First-principles data

## BiPtMg (space group F-43m, no. 216)
r²SCAN results
magnetic moment: 0.0 μB per atom

## thorium monosulfide (space group Fm-3m, no. 225)
r²SCAN results
magnetic moment: 0.0 μB per atom

## disodium tellurate (space group Pbcn, no. 60)
r²SCAN results
magnetic moment: 0.0 μB per atom

## Ni4Fe3 (space group I4/mmm, no. 139)
r²SCAN results
magnetic moment: 1.6 μB per atom

## W2BaTeO9 (space group P21, no. 4)
r²SCAN results
magnetic moment: 0.0 μB per atom

## atokite (SnPd3)
r²SCAN+rVV10 results
magnetic moment: 0.0 μB per atom

## hexagonal cadmium telluride
r²SCAN results
magnetic moment: 0.0 μB per atom

## Sr3Cu2Ge3 (space group Pnma)
r²SCAN results
magnetic moment: 0.0 μB per atom

## Li2BaPt3 (space group P6/mmm)
r²SCAN results
magnetic moment: 0.0 μB per atom

## LiCs2SbCl6 (space group Fm-3m, no. 225)
r²SCAN+rVV10 results
magnetic moment: 0.0 μB per atom

## CoCu (space group P3m1)
r²SCAN results
remark: the magnetic order is undecided
magnetic moment: 0.9 μB per atom

## 3R-tantalum carbosulfide (space group R-3m, no. 166)
optB86b-vdW results
magnetic moment: 0.0 μB per atom